tetragonal Nb$_{4}$Ir$_{4}$Ga$_{2}$BiSb (space group I$\bar{4}$, No. 82) by DFT (PBEsol) -> volume 19 Å³ per atom
cubic lutetium polonide (space group Fm$\bar{3}$m, No. 225), La-on-Lu substitution (La$_{Lu}$), 1/16 substitution by DFT (PBEsol) -> density of states within about 0.4 eV of the Fermi level 0.706 states/eV per atom